Calculated properties

We ran r2SCAN meta-GGA on CuInSnSe4 in No. 82 and found that its r2SCAN-calculated ε_inf is 9.00.
In the lab, Cu3AsSe4 (I-42m) shows a band gap of 0.88 eV (298 K). We ran r²SCAN+rVV10 on famatinite-type Cu3AsSe4 and found that its calculated bandgap is 0.00 eV.
We ran r2SCAN meta-GGA on a Hf2ZrO(010) slab in No. 9 and found that its E_surf is 2.00 J/m².
We ran r2SCAN meta-GGA on Sc2Au in No. 62 (face: (1 0 0), rich: Sc) and found that its E_surf of the energetically preferred (100) termination in the Sc-rich limit is 1.30 J/m² and its work function of the energetically preferred (100) termination in the scandium-rich limit is 2.82 eV.